Simulation summary

Task: estimate the hybrid DFT (HSE06) result for O_i point defect near the interface of a-Hf₀.₅Zr₀.₅O₂ on a-SiO₂ (host a-Hf₀.₅Zr₀.₅O₂, depth from interface 1: 1.2 Å, bonded neighbors: 3 Zr at q = +1, 3 Zr at q = -2) (remark: one site in one model; includes a wider rearrangement of the stack; the defect moves or rebonds away from this site; not converged with the cell's size; this method missed its lab check).
Answer: E(0/-2) − EV, with EV of amorphous Hf₀.₅Zr₀.₅O₂ 1.56 eV, E_CBM(a-Hf₀.₅Zr₀.₅O₂) − ε(0/-2) 3.75 eV, E(0/-2) − EV, with EV of amorphous SiO₂ 2.32 eV and E_CBM(a-SiO₂) − ε(0/-2) 5.15 eV